Computed values

* MgIrRhAl (110) (space group F-43m, No. 216), 8.5 Å slab: r²SCAN specific surface energy 2.17 J/m2
* Li3AlGa2O6 (010) (space group Cm, No. 8), 4.6 Å slab: r2SCAN+D3(BJ) electron affinity (EA) 3.55 eV
* Rh3Sn (100) (space group I4/mmm, No. 139), 5.9 Å slab: SCAN+rVV10 density of electronic states g(E) within roughly 0.2 eV on either side of the Fermi level 0.950 states/eV per atom
* CoAuIn (space group P3m1), (11-20) surface, 4.4 Å film: PBEsol specific surface energy 0.84 J/m2
* MnCo4Ga3 (space group R-3m, No. 166): PBEsol density of electronic states g(E) within roughly 0.4 eV on either side of the Fermi level 0.625 states/eV per atom, spin polarization P close to the Fermi level 32.81 %, maximum local spin moment 2.912 μ_B
* AgAlS2 (silver aluminum sulfide) (space group P3m1, No. 156), bismuth atom occupying a sulfur lattice site (4-fold site), 12.5% Bi-doped: PBEsol calculated E_LUMO − E_HOMO 0.000 eV
* YInGa2Al2N6 (space group C2, No. 5): SevenNet-l3i5+D3(BJ) (machine-learned potential) average volume per atom 12.8 Å^3/atom
* zircon-type yttrium orthovanadate, tin atom occupying a vanadium lattice site, 1 out of 6: PBEsol ΔE_sub 6.83 eV
* Ti2Ir3Sn2 (space group R3m): PET-OMat-S (machine-learned potential) average volume per atom 17.6 Å^3/atom
* ordered Sn0.1875Ge0.8125 (space group Cm, No. 8), thallium atom occupying a tin lattice site (site 3 of 3), 1 out of 6: PET-MAD-S 1.6 (machine-learned potential) ΔE_sub 0.73 eV
* Sr2Bi2NiTe2O12 (space group R-3, No. 148): PBEsol+DMFT largest screened d-shell local moment in the paramagnetic phase 1.863 μ_B, largest unscreened (instantaneous) d-shell local moment 1.902 μ_B
* Sn2Si3C2Ge3 (space group C2, No. 5), indium atom occupying a tin lattice site, 1 out of 6: r²SCAN unit-cell parameter a 11.33 Å, b 5.276 Å, c 8.210 Å, avg. dopant–NN distance 2.267 Å, relative change in volume per atom -0.119 %
* RbScF2Cl2 (space group P4/mmm, No. 123): r2SCANh calculated largest Eg near the Fermi energy 5.798 eV, calculated E_LUMO − E_HOMO 5.798 eV
* Hg2ZnS3 (space group Cmc2_1, No. 36): PBEsol+SOC calculated band gap Eg 0.17 eV
* ZrFeNiPd3 (space group R3m, No. 160): r2SCAN-L (remark: doubtful: it includes the strain energy of another functional's geometry) energy relative to the composition-weighted average of ZrFeNi4 and ZrFePd4 in their F-43m forms -4.605 meV/atom
* Pb4CdS3Se2 (11-20) (space group R3m, No. 160), 8.3 Å slab: HISS calculated band gap Eg 2.39 eV